At the HSE06 level, ordered Hg0.6Zn0.4Se (R3m) shows a calculated bandgap energy of 0.37 eV.